Computed values

hybrid DFT (HSE06) predicts that an yttrium–nitrogen defect pair (Y_Ge–N_O) in alpha-quartz GeO2 (charge +1, spin 1/2, about C1 symmetry, nucleus: Ge with 4 O at 1.70 to 1.84 Å, 2.73 Å from the atom with the most spin) (remark: a lower, rearranged state exists) has a quadrupole coupling eQVzz/h of ⁷³Ge of -36.8 MHz, a field-gradient asymmetry η of 0.14, a net spin on the atom (in its Voronoi cell) of 0.001 electrons, a net s spin on the atom (in its PAW sphere) of -0.002 electrons, a net p spin on the atom (in its PAW sphere) of -0.002 electrons and a net d spin on the atom (in its PAW sphere) of 0.002 electrons.

hybrid DFT (HSE06) gives a vacancy–germanium defect pair (v_N–Ge_Al) in 2H-AlN (charge +1, spin 1/2, about Cs symmetry, nucleus: Ge with 3 N at 1.93 Å, part of the defect and with the most spin) a quadrupole coupling eQVzz/h of ⁷³Ge of 37.4 MHz, a field-gradient asymmetry η of 0.10, a net spin on the atom (in its Voronoi cell) of 0.226 electrons, a net s spin on the atom (in its PAW sphere) of 0.114 electrons, a net p spin on the atom (in its PAW sphere) of 0.081 electrons and a net d spin on the atom (in its PAW sphere) of -0.001 electrons.

DD-PBE0 on HSE06 geometries gives a nitrogen–germanium defect pair (N_O–Ge_Zr) in monoclinic ZrO2 (charge 0, spin 1/2, on the O site with 3 Zr at a mean 2.09 Å, about C1 symmetry, nucleus: Ge with 5 O at 1.86 to 2.07 Å and 1 N at 1.93 Å, part of the defect, 1.93 Å from the atom with the most spin) (remark: this charge is never the stable one) a quadrupole coupling eQVzz/h of ⁷³Ge of 15.1 MHz and a net spin on the atom (in its Voronoi cell) of -0.006 electrons.

hybrid DFT (HSE06) gives a nitrogen–germanium defect pair (N_O–Ge_Al) in α-Al2O3 (space group No. 167) (charge +1, spin 1/2, about C1 symmetry, nucleus: Ge with 1 N at 1.85 Å and 5 O at 1.85 to 1.99 Å, part of the defect, 1.85 Å from the atom with the most spin) a quadrupole coupling eQVzz/h of ⁷³Ge of 34.8 MHz, a field-gradient asymmetry η of 0.35, a net spin on the atom (in its Voronoi cell) of -0.003 electrons, a net s spin on the atom (in its PAW sphere) of -0.006 electrons, a net p spin on the atom (in its PAW sphere) of -0.009 electrons and a net d spin on the atom (in its PAW sphere) of 0.004 electrons.

r2SCAN on HSE06 geometries gives Ca on Y's site next to Ge on Y's site in cubic Y2O3 (space group Ia-3) (charge +2, spin 1, on the Y site with 6 O at a mean 2.28 Å and the Y site with 6 O at a mean 2.28 Å, about C1 symmetry, nucleus: Ge with 4 O at 1.78 to 1.80 Å, part of the defect, 2.91 Å from the atom with the most spin) a quadrupole coupling eQVzz/h of ⁷³Ge of 11.9 MHz and a net spin on the atom (in its Voronoi cell) of -0.008 electrons.